DFT results

Task: estimate the DFT (LDA) result for the (11-20) TlO3Cl surface (R3m) (11.9 Å film).
Answer: computed smallest direct gap 3.881 eV

Task: estimate the HSE12 result for the (010) Y2Se2Te surface (Immm) (8.4 Å film).
Answer: computed smallest direct gap 2.833 eV

Q: What does HISS give for the (100) SrB2C2 surface (I4/mcm) (10.8 Å film)?
A: The computed smallest direct gap is 2.430 eV.

Q: What does SCAN give for CsKNa2Te2 (P-3m1)?
A: The computed smallest direct gap is 2.475 eV.